Computed values

Within r²SCAN, Tc on Hf's site in monoclinic HfO2 (net spin 1 μB at charge -2 and 0 μB at charge -3) (remark: one charge is never the lowest (negative U); a lower electronic state was found; the carrier changes its orbital on the way; one vibration describes it poorly; such barriers missed their lab check, and real ones can be far lower) is found to have a classical activation energy for electron capture at charge -2, from the CC diagram of 0.35 eV and a Marcus barrier for electron capture in charge state -2 of 0.21 eV.